Calculated properties

formula  symmetry  system  theory  remark  result
MgTe  P63mc, #186  -  PBEsol  without LO-TO splitting  maximum zone-center phonon frequency (no LO-TO splitting) 276 cm-1
rutile ZnF2  -  +1.6% [100] uniaxial strain  mBJ  -  electron effective mass m* 0.58 m₀
Al2NP  Cm, #8  -  PBEsol  -  ρ_calc 2.788 g cm⁻³; mean NN distance 2.029 Å; lattice parameter along the a axis 12.64 Å; b 3.489 Å; c 6.011 Å; lattice parameter β (conventional cell) 117.2 degrees
FeRu  P4/mmm, #123  -  PBEsol  doubtful  mean atomic volume 11.7 Å³ per atom
Zr4Al2CN  P312, #149  -  PBE  doubtful: it includes the strain energy of another functional's geometry  energy relative to the P-3m1 ordering -17.42 meV per atom
Ca2FeB2O6  P21/c  -  PBE+U  -  max. atomic spin moment m_s 3.740 Bohr magnetons
PtAgCuNi  Pmmm, #47  -  r2SCAN  -  mean Fermi velocity ⟨v_F⟩ 4.854 10⁵ m/s
ordered LiTa0.5Nb0.5O3  R3, #146  at 6 gigapascals  PBEsol  -  lattice parameter along the a axis 5.050 Å; c 13.63 Å; ρ_calc 6.347 g cm⁻³; mean NN distance 1.913 Å